Computed values

[r2SCAN] ZnAlON (space group #26) (remark: without LO-TO splitting): highest-frequency Γ mode without LO–TO splitting = 779 cm⁻¹
[r2SCAN] CuAlF6 (space group #148), calculated at 300 K: frequency ω at which the normalized cumulative κ_L of 100 nm grains reaches 50% = 116 cm⁻¹, frequency ω at which the normalized cumulative κ_L of 100 nm grains reaches 90% = 290 cm⁻¹
[r2SCAN] CrOSe (space group #12): rms displacement u_rms of Se along [100] at T = 298 K = 0.074 angstrom, r.m.s. amplitude of vibration of selenium parallel to the b axis at 298 K = 0.079 angstrom, root-mean-square displacement of selenium along the c axis at 298 K = 0.099 angstrom
[r²SCAN and r²SCAN+rVV10] Ge2Se3S (space group #8): refractive index with the optical electric field at polar angle 14° from the z-axis and azimuthal angle 180° from the x-axis = 2.067, refractive index with the optical electric field at polar angle 76° from the z-axis and azimuthal angle 0° from the x-axis = 2.216, refractive index for polarisation parallel to the b-axis = 2.649
[HSE06 + spin-orbit coupling] Ag2ZnGeSe4 (space group I-4), holes: S (600 K, doping 1e+18 cm⁻³) = 596 μV/K, S (600 K, doping 1e+19 cm⁻³) = 401 μV/K, S (600 K, doping 1e+20 cm⁻³) = 227 μV/K, S (600 K, doping 1e+21 cm⁻³) = 104 μV/K
[r²SCAN + spin-orbit coupling] SrZn(CN2)2 (space group #63), conduction-band electrons: max. power factor/τ (T = 300 K) = 5.4 ×10¹⁰ W/(m K² s), max. power factor/τ (T = 600 K) = 13 ×10¹⁰ W/(m K² s), max. power factor/τ (T = 900 K) = 22 ×10¹⁰ W/(m K² s)
[r2SCAN] InPSeS3 (space group P1) (remark: signs depend on the cell's orientation): second harmonic generation (SHG) coefficient d13 = -4.61 pm/V, second harmonic generation (SHG) coefficient d16 = -3.63 pm/V, second harmonic generation (SHG) coefficient d33 = -2.25 pm/V, second harmonic generation (SHG) coefficient d12 = 1.99 pm/V
[r²SCAN+U] LaMn3Ga4O12 (space group #204): vibrational free energy at 50 K = 68 meV per atom, vibrational free energy at 100 K = 67 meV per atom, vibrational free energy at 200 K = 60 meV per atom, vibrational free energy at 298 K = 45 meV per atom, vibrational free energy at 600 K = -36 meV per atom, vibrational free energy at 1000 K = -199 meV per atom
[r²SCAN+rVV10] chromium silicon telluride (space group #148), calculated at 300 K: third-order anharmonic force in classically sampled thermal configurations as a percent of the harmonic force = 17, percentage contribution of four-phonon processes to the scattering of heat-carrying phonons = 5, coherence contribution to lattice thermal conductivity in percent = 1
[HSE06 + spin-orbit coupling] Ba2MgC6O6N6 (space group #148), p-type conduction (remark: The holes are so heavy that they may hop rather than move in bands, which the calculation assumes): S (600 K, doping 1e+18 cm⁻³) = 824 μV/K, S (600 K, doping 1e+19 cm⁻³) = 626 μV/K, S (600 K, doping 1e+20 cm⁻³) = 427 μV/K, S (600 K, doping 1e+21 cm⁻³) = 228 μV/K
[r2SCAN] rock-salt magnesium selenide: mean linear thermal expansivity at 1000 K = 18.4 ppm/K
[r2SCAN] ZrGe2O6 (space group #162), calculated at 300 K: frequency ω at which the normalized cumulative κ_L of 100 nm grains reaches 50% = 128 cm⁻¹, frequency ω at which the normalized cumulative κ_L of 100 nm grains reaches 90% = 350 cm⁻¹
[r2SCAN] BaPdSn3 (space group #107): largest phonon frequency in the Brillouin zone = 173 cm⁻¹, average phonon frequency = 103 cm⁻¹, Debye temperature from the mean phonon frequency = 198 K, maximum phonon gap width Δω_max = 0 cm⁻¹, vibrational zero-point energy = 19.2 meV per atom, specific heat at constant volume at 298 K = 0.203 J g⁻¹ K⁻¹
[r2SCAN] Ti2Ni2GaSb (space group I-42d), at 600 K: lattice thermal conductivity κ_L = 6.4 W/m-K, lattice thermal conductivity κ_l in the absence of isotopic disorder = 6.5 W/m-K, lattice thermal conductivity at a grain size of 100 nm = 4.4 W/m-K, thermal diffusivity of the lattice = 2.6 mm²/s, constant-volume heat capacity = 2.52 MJ/(m³ K), heat-capacity-weighted anharmonic linewidth-to-frequency ratio in percent = 1.1
[HSE06] NiCo2F6 (space group #136): electronic contribution to the dielectric constant = 2.43, n = 1.56, birefringence Δn = 0.028, sub-bandgap reflectance = 0.048, α_el = 7.96 Å³ per formula unit
[HSE06 + spin-orbit coupling] SrCuSeF (space group #129), p-type conduction: max. power factor/τ (T = 300 K) = 10 ×10¹⁰ W/(m K² s), max. power factor/τ (T = 600 K) = 28 ×10¹⁰ W/(m K² s), max. power factor/τ (T = 900 K) = 42 ×10¹⁰ W/(m K² s)
[HSE06 + spin-orbit coupling] YTiO3F (space group #12), p-type conduction: max. power factor/τ (T = 300 K) = 22 ×10¹⁰ W/(m K² s), max. power factor/τ (T = 600 K) = 26 ×10¹⁰ W/(m K² s), max. power factor/τ (T = 900 K) = 25 ×10¹⁰ W/(m K² s)
[r²SCAN+rVV10] BaSrTe2 (space group #123): specific heat at constant volume at 298 K = 0.204 J g⁻¹ K⁻¹
[r²SCAN+rVV10 and r²SCAN] Tl2GeS3 (space group #2): α_e = 1.92, electron-polaron binding energy E_b = 36 meV, polaron effective mass m*_p (electron) = 0.67 mₑ, hole–LO-phonon Fröhlich coupling α_h = 2.28, E_b (hole polaron) = 43 meV, polaron-renormalised hole mass = 1.1 mₑ
[r²SCAN+rVV10] ZnIn4P4S (space group #160): root-mean-square displacement of sulfur along the c axis at 298 K = 0.093 angstrom, rms vibrational amplitude of sulfur in a direction perpendicular to c at 298 K = 0.101 angstrom
[r2SCAN] In3GaO6 (space group #148), calculated at 600 K: third-order anharmonic force in classically sampled thermal configurations as a percent of the harmonic force = 21, percentage contribution of four-phonon processes to the scattering of heat-carrying phonons = 6, coherence contribution to lattice thermal conductivity in percent = 15
[r²SCAN + spin-orbit coupling] Cs3TbF6 (space group #225), conduction-band electrons: S (600 K, doping 1e+18 cm⁻³) = -490 μV/K, S (600 K, doping 1e+19 cm⁻³) = -294 μV/K, S (600 K, doping 1e+20 cm⁻³) = -121 μV/K
[r²SCAN+rVV10] Ca4Te2SeS (space group #10), calculated at 300 K: κ_lat (a axis) = 5.8 W/m-K, phonon thermal conductivity along b = 6.1 W/m-K, lattice thermal conductivity κ_l in the c direction = 5.9 W/m-K
[r²SCAN + spin-orbit coupling] MgCdZn2O4 (space group #121), conduction-band electrons: max. power factor/τ (T = 300 K) = 1.9 ×10¹⁰ W/(m K² s), max. power factor/τ (T = 600 K) = 5.3 ×10¹⁰ W/(m K² s), max. power factor/τ (T = 900 K) = 9.6 ×10¹⁰ W/(m K² s)